Simulation summary

r²SCAN predicts that manganese atom in place of aluminum at the Σ5 [001](310) symmetric tilt grain boundary in L12 Al3Sc (substituting on the most compressed Al site, one solute atom per 1.06 nm²) (remark: not checked against measurements) has a solute binding energy relative to a substitutional site in bulk Al3Sc, negative if bound of -0.10 eV. r²SCAN + a Boltzmann size-effect model predicts that SnP (I4mm) ((101) top surface, current along [010], single crystal with fully diffuse surfaces) (remark: not checked against measurements; its bulk resistivity comes from a calculation that missed its lab check) has a ρ_film (5 nm, 295 K) of 18.3 μΩ-cm, a ρ_film (10 nm, 295 K) of 12.1 μΩ-cm and a ρ_film (20 nm, 295 K) of 8.87 μΩ-cm. scalar-relativistic MP2 predicts that an isolated system of one neutral oxygen atom and one neutral tantalum atom (lowest electronic state found, spin-unrestricted) (remark: unlike r2SCAN's) has a net number of unpaired electrons at 0.8 Å of 3. r²SCAN with spin–orbit coupling gives the lutetium nickel germanide LuNiGe3 (Cmmm, no. 65) (r2SCAN structure, axes c < a < b) an average Fermi velocity of 7.70 ×10⁵ m/s. rev-vdW-DF2 gives the band of the rock of PH2 bonded to Si (one mode per cell) at the reacting site after the step PH3(g) → PH2* + H* (at the two atoms of one dimer (bare Si and bare C)) on bare silicon (001) surface with a 2×1 reconstruction (2.4 nm² cell) (remark: not checked against measurements; the product may have lower forms) an IIR per cell (E ⊥ surface) of 0.1 km/mol. HSE06 ΔSCF on r²SCAN geometries gives Si substituting for La (Si_La) in A-La2O3 (charge +1, atom: O with 1 Si at 1.65 Å and 3 La at 2.66 to 2.81 Å, 1.6 Å from the defect) (remark: such values missed their lab check) an O 1s XPS chemical shift vs. the equivalent site in the defect-free crystal of 1.20 eV and an O 1s core-level shift with respect to the site-averaged pristine bulk value of 1.33 eV. GGA-PBEsol gives the band of the antisymmetric Si-N stretch of NH bonded to two Si (mixed with the bend of NH bonded to two Si; one mode per cell) at the reacting site after the step N-H* + MoCl5 → N-MoCl4* + HCl on β-Si3N4(0001) with 6.0 NH2 and 6.0 NH per nm² (1.5 nm² cell) (remark: not checked against measurements; the product may have lower forms; less sure, as it couples to atoms that were held) an IIR per cell (E ⊥ surface) of 0.0 km/mol. LAK on r²SCAN geometries gives an O atom (bonded to 1 Ga and 3 Zn; 3.72 Å from the defect) at interstitial H (charge +1; as a hydroxyl; nearest metals Zn at 2.4 Å, In at 2.6 Å, In at 2.7 Å, In at 2.8 Å and In at 2.8 Å) in a-InGaZnO4 model prepared by cooling at 3 K/ps (remark: such values missed their lab check; a learned potential made the glass) an electric quadrupole coupling constant C_Q of the O-17 nucleus of 3.10 MHz.